Calculated properties

Q: What does r2SCAN+rVV10 give for the reaction Si-H + HBr → Si-Br + H2 of one molecule with one Si-H bond in amorphous Si40C44H60 (SiC:H, [H] = 42 at.%) (at one 1.5 Å bond picked for a low transition state, with the attacked Si bonded to 1 H and 3 C, and the leaving H to 1 Si, at the transition state) (remark: the glass is a bond-switching model)?
A: The imaginary wavenumber with the rest of the glass held still is 39 cm-1, the distance from the attacked Si to the leaving H is 3.00 Å, the distance from the attacked Si to the molecule's Br is 3.24 Å, the distance from the molecule's Br to the transferred H is 2.51 Å and the distance from the leaving H to the transferred H is 0.75 Å.

Task: estimate the r2SCAN ΔSCF on r2SCAN+rVV10 geometries result for a Si atom (bonded to 4 Br, and to 2 O of the surface) of intact adsorbed SiBr4 on amorphous HfO2 surface at a coverage of 6.7 OH per nm² (θ = 0.84 nm⁻²) (remark: its lab check passed, but had no case like this; one small patch, and a learned potential made the glass; at best metastable, as a reacted form is lower).
Answer: core-level Si 2p3/2 binding energy (from the vacuum level of the adsorbate-free surface, calibrated to one measured line) 107.44 eV

Task: estimate the HSE result for La on Zr's site next to Ti on Zr's site in monoclinic ZrO2 in P21/c (charge -2, spin 1/2, about C1 symmetry, nucleus: La with 7 O at 2.27 to 2.48 Å, part of the defect, 3.8 Å from the atom with the most spin).
Answer: net spin on the atom (in its Voronoi cell) 0.002 electrons and net d spin on the atom (in its PAW sphere) 0.001 electrons

Q: What does GGA-PBEsol give for the band of the N-H stretch of hydrogen-bonded NH2 bonded to Al (one mode per cell) at the reacting site before the step N-H* + N-Hf(NH2)3* → (N)2Hf(NH2)2* + NH3 (earlier: HfCl4 binds at N-H and loses Cl as HCl, then NH3 replaces the grafted group's Cl with NH2, releasing HCl (three times)) on AlN(10-10) passivated with one NH2 group on every outermost Al and one H atom on every outermost N (slab model with a cell area of 0.9 nm²) (remark: not checked against measurements; another conformer than in r2SCAN+rVV10; rough, from few k-points)?
A: The infrared intensity (per cell, summed over both in-plane directions) is 490 km/mol.